DFT results

Q: What does optB88-vdW on rev-vdW-DF2 geometries give for an ordered monolayer of the phosphonic acid C8H19O3P (R-PO(OH)2 → RPO3H* + ½ H2, R = octyl) on bare Pt(111) (4.28 molecules per nm², 2 per cell) (remark: not checked against measurements; includes a rearrangement of the surface)?
A: The monolayer formation energy per molecule from the uncoated substrate and the vapor (negative values favorable) is -1.79 eV.